Within GGA-PBEsol, GaAl2BP4 in R3m (-2.4% biaxial strain in the (0001) plane) is found to have a strain energy per atom of 13.36 meV/atom and a half-trace of the in-plane stress tensor (compression negative) of -5.086 GPa.

BeO in P4_2/mnm (+1.2% biaxial strain parallel to (100)) was studied in Tersoff (force field), where its strain energy per atom equals 3.362 meV/atom and its half-trace of the in-plane stress tensor (compression negative) equals 5.579 GPa.

Within r2SCAN meta-GGA, Ga2SeTe2 in Cc (-0.5% biaxial strain in the (010) plane) is found to have a strain energy per atom of 0.285 meV/atom and a half-trace of the in-plane stress tensor (compression negative) of -0.305 GPa.

hexagonal CrSi2 ((0001) biaxial strain, ε∥ = -3%, ε⊥ = 0) was studied in BLYP, where its strain energy per atom equals 29.20 meV/atom and its half-trace of the in-plane stress tensor (compression negative) equals -13.63 GPa.